Calculated properties

## orthorhombic RbInSiS4 (space group I222)
r2SCAN+rVV10 results
volume per atom: 28.2 Å³ per atom